Task: estimate the GGA-PBE result for the (110) face of FePt₂Hg (P4/mmm) (8.1 Å slab).
Answer: mean distance to the nearest neighbour 2.665 Å, distance between the film's outermost nuclei 7.174 Å and shortest distance between two atoms 2.535 Å

Q: What does PET-OMat-S (machine-learned potential) give for a neutral N vacancy (next to 4 In and 2 Sc) in ScInN2 (P4/mmm) (32-atom cell, from the pure elements)?
A: The formation energy is 1.51 eV.

Task: estimate the EAM (force field) result for the (100) surface of TaPt3 (Pmmn) (6.8 Å film).
Answer: surface energy 1.85 J/m2

Q: What does PBE+D3(BJ) give for a sheet of 4H-CdI2 (P63mc) (1 layer)?
A: The mean electron effective mass is 0.47 m_e.

Q: What does GGA-PBE give for As on the C site (site 3 of 3) in SnSi₄C₅ (I-4m2) (sublattice concentration 1/25) (remark: doubtful: it includes the strain energy of another functional's geometry)?
A: The substitution energy is 2.54 eV.

Q: What does rSCAN give for CsRbAu₂ (P4/mmm) (remark: doubtful: it includes the strain energy of another functional's geometry)?
A: The energy of mixing from CsAu and RbAu in the Pm-3m structure is 7.675 meV/atom.

Task: estimate the MACE-MPA-0 (machine-learned potential) result for a neutral O vacancy in CaSbAsO₆ (P312) (relative to the pure elements, supercell of 27 atoms).
Answer: formation energy 3.67 eV

Task: estimate the DFT-LDA result for Al₂PAs (R3m) (remark: doubtful: it includes the strain energy of another functional's geometry).
Answer: formation energy -0.52 eV/atom

Task: estimate the GGA-PBEsol result for TaNb₃Bi₄ (C2).
Answer: calculated band gap 0.00 eV

Task: estimate the GGA-PBE result for the (11-20) face of TiHfCN (R3m) (4.7 Å slab).
Answer: work function 3.18 eV

Task: estimate the GGA-PBE result for a neutral Zn vacancy in Y₂PtZn (P4/mmm) (periodic cell with 32 atoms).
Answer: density of states within about 0.4 eV of the Fermi level 0.666 states/eV per atom

Q: What does r2SCAN+D3(BJ) give for the (010) face of InAl₂P₂As (Imm2) (12.0 Å slab) (remark: doubtful: it includes the strain energy of another functional's geometry)?
A: The surface energy is 1.18 J/m2.

Q: What does r²SCAN give for the neutral N self-interstitial in SiGe₂N₄ (I-42d) (periodic cell with 28 atoms)?
A: The calculated widest gap near the Fermi level is 0.849 eV and the calculated gap between filled and empty levels is 0.849 eV.

Q: What does GGA-PBEsol give for a film with its surfaces parallel to the (110) planes of thallium monoiodide (TlI) (~15 Å thick, outermost Tl replaced by K)?
A: The mean distance to the nearest neighbour is 3.559 Å, the height between the outermost atoms is 11.88 Å and the distance from a replaced site to the nearest atom of the rest of the film is 3.523 Å.

Q: What does PET-MAD-S 1.6 (machine-learned potential) give for Ba₂HfZrO₆ (P4/mmm)?
A: The elastic constant C44 is 90.53 GPa.

Q: What does r²SCAN give for FeTeS (Pmn2₁)?
A: The volume is 17.3 Å³/atom.